DFT results

Mo on Si's site at the C core of the 90° Shockley partial in SiC [F-43m] (Burgers vector 1/6⟨112⟩, line along ⟨110⟩, glide plane (111), core structure: glide set, with the double-period reconstruction, one defect per 12.3 Å of line) was studied in HSE06 on r2SCAN geometries (remark: the same calculation in r2SCAN missed its lab check in Si), where its defect–dislocation binding energy at midgap EF, q = 0 at the core and q = +1 in the bulk, positive for attraction equals 1.30 eV, its segregation energy to the dislocation for charge state +1, sign chosen so that positive means attraction equals 1.13 eV and its segregation energy to the dislocation for charge state 0, sign chosen so that positive means attraction equals 1.45 eV.
Te on P's site at the In core of the 30° Shockley partial in InP (indium phosphide) [F4̄3m, #216] (Burgers vector 1/6⟨112⟩, line along ⟨110⟩, glide plane (111), core structure: glide set, with its core atoms paired along the line, one defect per 16.7 Å of line) was studied in DFT (r2SCAN) (remark: this method missed its lab check in Si; includes the potential of a charged line, which depends on the cell), where its segregation energy to the dislocation for charge state +1, sign chosen so that positive means attraction equals 0.38 eV.
Mn on Ga's site at the As core of the Lomer edge dislocation in GaAs (gallium arsenide) [F4̄3m, #216] (Burgers vector 1/2⟨110⟩, line along ⟨110⟩, glide plane (001), core structure: 5/7 ring, one defect per 16.0 Å of line) was studied in DFT (r2SCAN) (remark: this method missed its lab check in Si; the clean dislocation would itself be charged; includes the potential of a charged line, which depends on the cell; the crystal between the cell's cores is strongly sheared), where its segregation energy to the dislocation for charge state -1, sign chosen so that positive means attraction equals 1.03 eV.